Compound & System & Functional & Remark & a [Å] & c-axis length [Å] \\
\hline
planar-constrained hexagonal h-AlN with 16.7% of the cations replaced by In and 16.7% by Gd & no applied stress, one SQS realization with cell contents Al$_{32}$In$_8$Gd$_8$N$_{48}$ & PBEsol & not checked against measurements & 3.487 & 4.528 \\